Simulation summary

SrPt2SnAs (010) surface (space group P21/m), 6.7 Å thick layer | rMS-RPBEl | near-Fermi-level density of states (DOS, window half-width ≈ 0.2 eV) 0.584 states/eV per atom
V8Co (110) surface (space group I4/mmm), 18.5 Å thick layer | r²SCAN+rVV10 | near-Fermi-level density of states (DOS, window half-width ≈ 0.2 eV) 1.092 states/eV per atom
Gd2CCl (11-20) surface (space group R-3m), 5.5 Å thick layer | hybrid DFT (HSE06) | near-Fermi-level density of states (DOS, window half-width ≈ 0.2 eV) 0.167 states/eV per atom | near-EF spin polarization 99.96 % | maximum spin magnetic moment on a single atom 7.126 μB
ZrTi2In5 (space group I4/mmm) | hybrid DFT (HSE06) | near-Fermi-level density of states (DOS, window half-width ≈ 0.2 eV) 0.361 states/eV per atom
BaScAu (101) surface (space group P4/nmm), 12.1 Å thick layer | DFT (r2SCAN) | near-Fermi-level density of states (DOS, window half-width ≈ 0.2 eV) 1.381 states/eV per atom
RuRh2Pd (110) surface (space group P4/mmm), 3.8 Å thick layer | optB88-vdW | near-Fermi-level density of states (DOS, window half-width ≈ 0.2 eV) 2.048 states/eV per atom
TaGa2Al, (100) surface slab, film thickness ca. 11 Å, Miller indices {110} referred to the underlying tetragonal lattice | DFT (PBEsol) | near-Fermi-level density of states (DOS, window half-width ≈ 0.2 eV) 0.384 states/eV per atom
PtTe5 (space group P2/m) | r²SCAN+SOC | near-Fermi-level density of states (DOS, window half-width ≈ 0.2 eV) 0.220 states/eV per atom
Y3Au2Ag3 (space group P-62m) | hybrid DFT (HSE06) | near-Fermi-level density of states (DOS, window half-width ≈ 0.2 eV) 0.446 states/eV per atom
CrGeO4 (110) surface (space group I41md), 6.6 Å thick layer | BEEF-vdW | near-Fermi-level density of states (DOS, window half-width ≈ 0.2 eV) 0.327 states/eV per atom | near-EF spin polarization 100 % | maximum spin magnetic moment on a single atom 2.484 μB
HfTiCu (space group P4/nmm), (110) surface, 4.3 Å film | r²SCAN+rVV10 | near-Fermi-level density of states (DOS, window half-width ≈ 0.2 eV) 1.527 states/eV per atom
SrNiSi2, (11-20) surface slab, thickness: approx. 10 Å, indexing: ordered cell | r²SCAN-L (remark: doubtful) | near-Fermi-level density of states (DOS, window half-width ≈ 0.2 eV) 0.484 states/eV per atom
La2PTe (11-20) surface (space group R3m), 17.0 Å thick layer | DFT (PBEsol) | near-Fermi-level density of states (DOS, window half-width ≈ 0.2 eV) 0.599 states/eV per atom
TiVCrMn (space group F-43m) | r²SCAN-L | near-Fermi-level density of states (DOS, window half-width ≈ 0.2 eV) 1.144 states/eV per atom | average vF 3.680 10⁵ m/s
Ca5ZnIn4, (110) surface slab, slab thickness of about 8 Å | mBEEF | near-Fermi-level density of states (DOS, window half-width ≈ 0.2 eV) 0.701 states/eV per atom
Y3PtPd2Sn3 (10-10) surface (space group P-62m), 19.3 Å thick layer | DFT (r2SCAN) | near-Fermi-level density of states (DOS, window half-width ≈ 0.2 eV) 0.452 states/eV per atom